* low-cristobalite AlPO4 (space group C222_1): SevenNet-0 (machine-learned potential) energy relative to the P6422 structure -11.75 meV/atom